Calculated properties

Cd on the Al site in Ga<sub>5</sub>AlP<sub>6</sub> (space group No. 156) (on 1 of 4 sublattice sites) was studied in PBE+D3 (remark: doubtful: a missing or small moment may come from starting with too little spin, or none), where its net spin magnetic moment per cell equals 0.000 Bohr magnetons and its maximum spin magnetic moment on a single atom equals 0.000 Bohr magnetons.

Within DFT-r2SCAN, the (0001) surface of Au2InGa2 (space group P63/mmc) (13.2 Å film) (remark: doubtful: it includes the strain energy of another functional's geometry) is found to have a γ<sub>surf</sub> of 0.7 J/m2.